Computed values

* MgSiTe3 [P-1], (001) surface: PBEsol surface energy 0.06 J m⁻²
* NiAl4GeO9 [P-1], (1-21) surface: r2SCAN+U surface energy 1.71 J m⁻²
* Pr2Ru3Ge5(101) surface [P4/mnc]: r2SCAN surface energy 1.16 J m⁻²
* TiTaMo(110) surface [I4mm]: r2SCAN surface energy 2.32 J m⁻²